Simulation summary

With HSE06, we obtain for CdAlSbSe (space group R3m) a theoretical bandgap energy of 1.3 eV.